With r2SCAN, we obtain for NaRhS2 (sodium rhodium sulfide) in P-3m1, No. 164 (+2% uniaxial strain along [11-20], other dimensions held) a lowest Γ-point phonon frequency excluding acoustic modes (imaginary reported as negative) of 124.1 cm^-1, an average high-frequency dielectric constant of 9.616 and a static refractive index n(0) averaged over directions of 3.101.

Calculations on Nb2Sn in Cmmm (on the lattice of Hf2Sn) with r2SCAN yield a lowest Γ-point phonon frequency excluding acoustic modes (imaginary reported as negative) of 74.84 cm^-1.